Computed values

HfO2 (hafnium dioxide) (space group C2/m, no. 12)
functional: r²SCAN
remark: doubtful
directional harmonic mean hole mass ⟨1/mh*⟩⁻¹: 4.343 m0